## tetragonal Hf-Cd compound Hf2Cd [I4/mmm], (001) surface, film 13.7 angstroms in thickness
r2SCAN+rVV10 results
DOS within ~0.2 eV of EF: 1.101 states/eV per atom